| Formula | Space group | System | Method | Remark | Ionization potential [eV] |
|---|---|---|---|---|---|
| Ca2CuFeO3S (100) | P4/nmm | 9.4 Å thin film | hybrid DFT (HSE06) | - | 3.98 |
| Sr2CN2F2 (11-20) | P-3m1 | 10.0 Å thin film | DFT-LDA | - | 4.29 |
| CaYSe2F (100) | P4/nmm | 7.9 Å thin film | DFT (r2SCAN) | - | 5.11 |
| BeAs2 (100) | P2_1/c | 8.4 Å thin film | mTASK | - | 5.02 |
| SrNiF4 | - | (010) film, about 7 Å thick (on the ordered crystal's own axes), with H for the outermost F | DFT (PBEsol) | - | 4.99 |
| Te2Se | - | neutral Se-on-Te antisite (3-fold site) in a sheet, 48-atom cell | DFT (r2SCAN) | doubtful | 5.90 |
| FePSe | P21/c | (001) surface, 10.6 Å film | hybrid DFT (HSE06) | - | 5.66 |
| MgPbSnSe3 (11-20) | P3m1 | 6.2 Å thin film | HISS | - | 5.00 |
| InGa5TeSe5 | - | neutral gallium vacancy defect (Vac_Ga) (site 4 of 5) in a sheet, supercell size: 36 atoms | hybrid DFT (HSE06) | doubtful | 5.57 |
| CuNbO3 (010) | P-1 | 18.0 Å thin film | DFT (PBEsol) | - | 5.45 |
| Mg2ZnTe3 (010) | Cc | 6.7 Å thin film | MVS | - | 6.23 |
| ordered Ba0.5Ca1.5Ge (110) | Pmc2_1 | 13.0 Å thin film | rev-vdW-DF2 | - | 2.63 |